First-principles data

SnPdS2 (R-3m) (on the lattice of PdSnSe2) was studied in DFT (PBEsol), where its basal-plane ρλ equals 9.562 10⁻¹⁶ Ω m² and its ρ_0 × λ (∥ c) equals 9.453 10⁻¹⁶ Ω m². SnPt2La (R-3m) (on the lattice of LaPt2Ga) was studied in DFT (PBEsol), where its basal-plane ρλ equals 8.892 10⁻¹⁶ Ω m² and its ρ_0 × λ (∥ c) equals 16.16 10⁻¹⁶ Ω m². Within DFT (r2SCAN), ScLaSbTe (R3m) (on the lattice of LaYSbTe) is found to have a basal-plane ρλ of 22.00 10⁻¹⁶ Ω m² and a ρ_0 × λ (∥ c) of 21.59 10⁻¹⁶ Ω m². Within DFT (PBEsol), GaCu2LaGe (I4mm) is found to have a basal-plane ρλ of 14.01 10⁻¹⁶ Ω m², a ρ_0 × λ (∥ c) of 11.19 10⁻¹⁶ Ω m², an isotropic Poisson ratio (VRH) of 0.298, a polycrystalline longitudinal sound velocity of 4.646 km s⁻¹, a polycrystalline shear wave velocity of 2.491 km s⁻¹ and an elastic Debye temperature θ_D of 317.6 K. Within DFT (PBEsol), WZrTa2C2 (P3m1) is found to have a basal-plane ρλ of 37.58 10⁻¹⁶ Ω m², a ρ_0 × λ (∥ c) of 66.00 10⁻¹⁶ Ω m², an isotropic Poisson ratio (VRH) of 0.278, a polycrystalline longitudinal sound velocity of 5.647 km s⁻¹, a polycrystalline shear wave velocity of 3.134 km s⁻¹ and an elastic Debye temperature θ_D of 432.3 K. Pd2CuIn (I4/mmm) was studied in DFT (r2SCAN), where its basal-plane ρλ equals 14.18 10⁻¹⁶ Ω m² and its ρ_0 × λ (∥ c) equals 7.749 10⁻¹⁶ Ω m². Cu2CdMg (I4/mmm) (on the lattice of MgAgCu2) was studied in DFT (PBEsol), where its basal-plane ρλ equals 8.753 10⁻¹⁶ Ω m² and its ρ_0 × λ (∥ c) equals 7.808 10⁻¹⁶ Ω m². AuPdZr2 (P4/mmm) was studied in GAM, where its basal-plane ρλ equals 6.465 10⁻¹⁶ Ω m² and its ρ_0 × λ (∥ c) equals 7.952 10⁻¹⁶ Ω m². ZnAgZr4 (P4/mmm) was studied in DFT (PBEsol), where its basal-plane ρλ equals 12.71 10⁻¹⁶ Ω m², its ρ_0 × λ (∥ c) equals 17.68 10⁻¹⁶ Ω m², its isotropic Poisson ratio (VRH) equals 0.347, its polycrystalline longitudinal sound velocity equals 4.644 km s⁻¹, its polycrystalline shear wave velocity equals 2.249 km s⁻¹ and its elastic Debye temperature θ_D equals 276.9 K. CoPtGe2Si2 (R-3m) was studied in DFT (PBEsol), where its basal-plane ρλ equals 16.22 10⁻¹⁶ Ω m², its ρ_0 × λ (∥ c) equals 20.52 10⁻¹⁶ Ω m², its isotropic Poisson ratio (VRH) equals 0.379, its polycrystalline longitudinal sound velocity equals 4.996 km s⁻¹, its polycrystalline shear wave velocity equals 2.203 km s⁻¹ and its elastic Debye temperature θ_D equals 299.2 K. Within DFT (PBEsol), Rh3V2Mg (P4/mmm) is found to have a basal-plane ρλ of 6.571 10⁻¹⁶ Ω m², a ρ_0 × λ (∥ c) of 10.98 10⁻¹⁶ Ω m², an isotropic Poisson ratio (VRH) of 0.312, a polycrystalline longitudinal sound velocity of 5.709 km s⁻¹, a polycrystalline shear wave velocity of 2.987 km s⁻¹ and an elastic Debye temperature θ_D of 414.8 K. WRh (P4/mmm) was studied in DFT (r2SCAN), where its basal-plane ρλ equals 7.461 10⁻¹⁶ Ω m² and its ρ_0 × λ (∥ c) equals 8.687 10⁻¹⁶ Ω m².